First-principles data

Task: estimate the r2SCAN result for a Ti-on-Zn substitution (TiZn) (site 1 of 3) in 6H-ZnS [P6_3mc] (1-in-18 replacement).
Answer: net spin moment of the cell 2.003 μB and largest spin moment on one atom 1.531 μB